Y3LuCo4 (Cm) (pressure: 7.5 GPa) was studied in optB88-vdW, where its electronic DOS in a window of about ±0.2 eV centered on the Fermi energy equals 0.850 states/eV per atom.
ordered In0.75Ga0.25P0.5Sb0.5 (C2/m) was studied in r²SCAN+SOC, where its electronic DOS in a window of about ±0.2 eV centered on the Fermi energy equals 0.390 states/eV per atom.
Within PBEsol, Ta3Zn (Pm-3n) is found to have an electronic DOS in a window of about ±0.2 eV centered on the Fermi energy of 1.279 states/eV per atom.
Within PBEsol, BaSnZnSb2 (Cmc21) (pressure: 2 GPa) is found to have an electronic DOS in a window of about ±0.2 eV centered on the Fermi energy of 0.235 states/eV per atom.